Task: estimate the r2SCAN result for Cr2Rh9Zn in P4/mmm.
Answer: calculated bandgap 0.00 eV

Task: estimate the r2SCAN result for CsGaO8Se2 in No. 147.
Answer: calculated bandgap 4.04 eV